DFT results

Task: estimate the r2SCAN result for F6LuRh (#225).
Answer: ΔE_hull 72 meV atom⁻¹, cohesive energy (E_coh) 4.91 eV atom⁻¹ and calculated density 4.76 g/cc

Q: What does r2SCAN give for AlH5Rb2 (#123)?
A: The shortest Al–H bond length is 1.73 Å and the shortest Rb–H bond length is 2.88 Å.

Q: What does r2SCAN+rVV10 give for AuRbS3 (#15)?
A: The calculated SOC-corrected minimum direct gap is 2.21 eV.

Task: estimate the r2SCAN+rVV10 result for C16H17ClN4OS (#2).
Answer: O-site V_zz -15.4 ×10²¹ V/m², quadrupole asymmetry parameter for oxygen 0.04, size of the O NMR quadrupolar coupling C_Q 9.55 MHz, highest O NQR frequency 2.86 MHz, S-site V_zz -23.3 ×10²¹ V/m² and quadrupole asymmetry parameter for sulfur 0.80

Q: What does r2SCAN give for ordered La2ZnGa0.5Al0.5 (#166)?
A: The average Bader charge of La is 1.14 e, the average Bader charge of Zn is -0.90 e, the average Bader charge of Ga is -1.51 e and the average Bader charge of Al is -1.27 e.

Q: What does r2SCAN+rVV10 give for Br6CeLi2 (#162)?
A: The ∂E_g/∂p is -1.3 meV/GPa, the calculated derivative of the band gap with respect to ln V is 0.02 eV, the calculated slope of the minimum direct gap vs. ln(V/V_0) is -0.01 eV and the bulk modulus B is 15.4 GPa.

Q: What does r2SCAN+U give for FeO7P2 (#4)?
A: The net magnetic moment μ is 0.00 μB per atom.

Task: estimate the r2SCAN result for Li2O2PrSe2Tb (#99) (remark: 4f levels left out).
Answer: ΔE_hull 15 meV atom⁻¹ and calculated density 5.86 g/cc